Compound	Case	Method	Remark	Result
the reaction SiH3Cl* → SiH3* + Cl* on Si-terminated tetragonal MoSi2(112) precovered with 5.6 I per nm²	1.24 nm² cell	rev-vdW-DF2	this method missed its lab check on clean surfaces' barriers; the barrier may be too high, as the path starts above the reactants' lowest state; the surface itself rearranges; the layer rearranges into a higher form than its reference, and a lower one may exist; the search may have missed a lower arrangement of the layer	transition-state energy referenced to the vapor-phase reactant 1.24 eV
decomposition of surface-bound MoCl₄ to surface-bound MoCl₃ and Cl on Mo(321) with 16.2 coadsorbed B atoms per nm²	1.11 nm² of surface per periodic cell	RPBE//rev-vdW-DF2	the search may have missed a lower arrangement of the layer	transition-state energy referenced to the vapor-phase reactant -1.66 eV; difference in gas-referenced transition-state energy between the covered and clean surfaces (covered − clean) 2.06 eV
CH₃OH* dissociation to CH₃O* + H* on CO/Ru(0001) with 9.8 CO species/nm²	1.02 nm² of surface per periodic cell	optB88-vdW//rev-vdW-DF2	the same calculation in rev-vdW-DF2 missed its lab check on clean surfaces' barriers; the barrier may be too high, as the path starts above the reactants' lowest state; any barrier to entering the layer is left out	transition-state energy referenced to the vapor-phase reactant 0.02 eV
reaction Ni(CH2CHCH2)(Cp)* → Ni(CH2CHCH2)* + (Cp)* on Ni/Si-terminated NiSi(111) precovered with 3.5 CH3 per nm²	1.16 nm² of surface per periodic cell	rev-vdW-DF2	this method missed its lab check on clean surfaces' barriers; the barrier may be far too high, as the path may not begin at the reactant's lowest pose; the layer rearranges into a higher form than its reference, and a lower one may exist	transition-state energy referenced to the vapor-phase reactant -0.48 eV
SiH₃Cl* → SiH₃* + Cl* over Si-terminated TaSi₂(10-12) in the presence of 7.9 CH₃ per nm²	1.53 nm² of surface per periodic cell	r2SCAN+rVV10//rev-vdW-DF2	the same calculation in rev-vdW-DF2 missed its lab check on clean surfaces' barriers; the layer has a lower arrangement that the search missed; the barrier may be far too high, as the path may not begin at the reactant's lowest pose; the saddle has no imaginary mode on a rigid slab; the surface itself rearranges; further bonds break past the saddle	transition-state energy referenced to the vapor-phase reactant 0.65 eV; difference in gas-referenced transition-state energy between the covered and clean surfaces (covered − clean) 1.42 eV
reaction Rh(C2H4)2(acac)* → Rh(C2H4)2* + acac* on Rh(211) precovered with 11.2 H per nm²	1.78 nm² cell, acac: acetylacetonate	RPBE//rev-vdW-DF2	-	transition-state energy referenced to the vapor-phase reactant 1.15 eV; difference in gas-referenced transition-state energy between the covered and clean surfaces (covered − clean) 1.02 eV
reaction Cu(dmap)2* → Cu(dmap)* + dmap* on Al-terminated θ-CuAl2(001) precovered with 10.9 O per nm²	1.83 nm² cell, dmap: 1-dimethylamino-2-propoxide	rev-vdW-DF2	this method missed its lab check on clean surfaces' barriers; the layer has a lower arrangement that the search missed; the surface itself rearranges; the layer rearranges into a higher form than its reference, and a lower one may exist	transition-state energy referenced to the vapor-phase reactant -3.47 eV
elementary step SiHCl₃* → SiCl₃* + H* on the Co/Si-terminated CoSi(100) surface precovered by 1.3 iPr-amd nm⁻²	1.56 nm² cell, iPr-amd: N,N'-diisopropylacetamidinate	RPBE//rev-vdW-DF2	any barrier to entering the layer is left out	transition-state energy referenced to the vapor-phase reactant 1.60 eV
the reaction SiH3Cl* → SiH3* + Cl* on Si-terminated C54-TiSi2(111) precovered with 15.4 F per nm²	1.36 nm² cell	r2SCAN+rVV10//rev-vdW-DF2	the same calculation in rev-vdW-DF2 missed its lab check on clean surfaces' barriers; the layer has a lower arrangement that the search missed; the barrier may be too high, as the path starts above the reactants' lowest state; the surface itself rearranges; counts from the reactant's rearranged layer; the top may be too high, as its layer is in a higher form than the reactant's; may include a further rebuilding of the surface	transition-state energy referenced to the vapor-phase reactant 1.80 eV
elementary step WO₂Cl₂* → WOCl₂* + O* on Si-terminated WSi₂(112) (tetragonal phase) at an initial O* coverage of 12.1 nm⁻²	1.24 nm² of surface per periodic cell	optB88-vdW//rev-vdW-DF2	the same calculation in rev-vdW-DF2 missed its lab check on clean surfaces' barriers; the barrier may be far too high, as the path may not begin at the reactant's lowest pose; the surface itself rearranges; the layer rearranges into a higher form than its reference, and a lower one may exist; may include a further rebuilding of the surface; only an estimate, as no saddle converged	transition-state energy referenced to the vapor-phase reactant -0.98 eV; difference in gas-referenced transition-state energy between the covered and clean surfaces (covered − clean) 0.96 eV
HCOOH* dissociation to HCOO* + H* on CH₂CHCH₂/Ir(211) with 1.8 CH₂CHCH₂ species/nm²	1.09 nm² of surface per periodic cell	optB88-vdW//rev-vdW-DF2	the same calculation in rev-vdW-DF2 missed its lab check on clean surfaces' barriers; the barrier may be too low, as DFT didn't follow the whole path; any barrier to entering the layer is left out	transition-state energy referenced to the vapor-phase reactant -0.86 eV
reaction Si2Cl6* → 2 SiCl3* on Ni-terminated δ-Ni2Si(100) (axes b < a < c) precovered with 1.9 PF3 per nm²	1.05 nm² of surface per periodic cell	rev-vdW-DF2	this method missed its lab check on clean surfaces' barriers; close to its periodic image, so may depend on the cell's size; any barrier to entering the layer is left out; only an estimate, as no saddle converged	transition-state energy referenced to the vapor-phase reactant -0.59 eV
surface reaction SiH₃CH₃(a) → CH₃(a) + SiH₃(a) on Si-terminated Mo₃Si(110) with I preadsorbed at 5.9 atoms nm⁻²	1.35 nm² of surface per periodic cell	RPBE//rev-vdW-DF2	the layer rearranges into a higher form than its reference, and a lower one may exist	transition-state energy referenced to the vapor-phase reactant 2.59 eV
reaction Sc(MeCp)3* → Sc(cyclo[C(CH2)CHCHCHCH])(MeCp)2* + H* on Al/Sc-terminated Al3Sc(111) precovered with 6.9 H per nm²	2.03 nm² of surface per periodic cell	RPBE//rev-vdW-DF2	the barrier may be too high, as the path starts above the reactants' lowest state; the search may have missed a lower arrangement of the layer; any barrier to entering the layer is left out	transition-state energy referenced to the vapor-phase reactant 1.68 eV
reaction SiH3N(CH3)2* → N(CH3)2* + SiH3* on Si-terminated MnP-type RhSi(011) (axes b < a < c) precovered with 20.2 Rh per nm²	1.58 nm² of surface per periodic cell	rev-vdW-DF2	this method missed its lab check on clean surfaces' barriers; the path may rise further; only an estimate, as no saddle converged; a reactant or product has no intact minimum; further bonds break past the saddle	transition-state energy referenced to the vapor-phase reactant -0.52 eV
reaction RuO₄* → RuO₃* + O* on Ru/Si-terminated CsCl-type RuSi(110) precovered with 6.2 Cl per nm²	0.97 nm² of surface per periodic cell	r2SCAN+rVV10//rev-vdW-DF2	the same calculation in rev-vdW-DF2 missed its lab check on clean surfaces' barriers; the saddle has no imaginary mode on a rigid slab; the surface itself rearranges; the layer rearranges into a higher form than its reference, and a lower one may exist; the search may have missed a lower arrangement of the layer	transition-state energy referenced to the vapor-phase reactant -4.50 eV; difference in gas-referenced transition-state energy between the covered and clean surfaces (covered − clean) 0.05 eV
cyclo[CH(CH₂CH₃)CH₂CH₂CH₂CH₂](a) → cyclo[C(CH₂CH₃)CH₂CH₂CH₂CH₂](a) + H(a) step on a Ni₂Al₃(10-11) slab with Al termination	-	RPBE//rev-vdW-DF2	-	transition-state energy referenced to the vapor-phase reactant 2.13 eV
elementary step AlH₂(CH₃)* → AlH(CH₃)* + H* at the Al/Ru-terminated (110) surface of RuAl	-	rev-vdW-DF2	this method missed its lab check	transition-state energy referenced to the vapor-phase reactant -3.91 eV
dissociation of adsorbed HCl into Cl and H on the mixed Al/Co-terminated (110) surface of CoAl at a precoverage of 7.7 Cl per nm²	0.91 nm² of surface per periodic cell	rev-vdW-DF2	this method missed its lab check on clean surfaces' barriers; any barrier to entering the layer is left out; the saddle is mainly another motion than the bond's breaking	transition-state energy referenced to the vapor-phase reactant 0.10 eV
the reaction Ni(CH2CHCH2)(Cp)* → Ni(Cp)* + CH2CHCH2* on Al/Ni-terminated NiAl(110) precovered with 2.1 CH3CH(CH2)CH3 per nm²	0.94 nm² cell	RPBE//rev-vdW-DF2	the path may rise further; only an estimate, as no saddle converged	transition-state energy referenced to the vapor-phase reactant 1.87 eV
the reaction SiH3N(CH3)2* → N(CH3)2* + SiH3* on Si-terminated NbSi2(10-12) precovered with 16.3 F per nm²	1.53 nm² cell	optB88-vdW//rev-vdW-DF2	the same calculation in rev-vdW-DF2 missed its lab check on clean surfaces' barriers; the layer has a lower arrangement that the search missed; a structure isn't fully relaxed; the surface itself rearranges; the layer rearranges into a higher form than its reference, and a lower one may exist; may include a further rebuilding of the surface; the barrier may be too low, as DFT didn't follow the whole path	transition-state energy referenced to the vapor-phase reactant 1.68 eV
reaction H2* → 2 H* on Al-terminated γ-TiAl(110) precovered with 11.0 Cl per nm²	1.37 nm² of surface per periodic cell	rev-vdW-DF2	this method missed its lab check on clean surfaces' barriers; the layer has a lower arrangement that the search missed; the barrier may be too high, as the path starts above the reactants' lowest state; the surface itself rearranges; counts from the reactant's rearranged layer; the top may be too high, as its layer is in a higher form than the reactant's; may include a further rebuilding of the surface; the layer is metastable; the saddle is mainly another motion than the bond's breaking	transition-state energy referenced to the vapor-phase reactant 1.54 eV
reaction Co(tmeda)Cl2* → Co(CH3N(CH3)CH2CHN(CH3)CH3)Cl2* + H* on Si-terminated CoSi2(111) precovered with 8.1 Cl per nm²	1.49 nm² cell, tmeda: tetramethylethylenediamine	rev-vdW-DF2	this method missed its lab check on clean surfaces' barriers; the barrier may be far too high, as the path may not begin at the reactant's lowest pose; the surface itself rearranges	transition-state energy referenced to the vapor-phase reactant 1.38 eV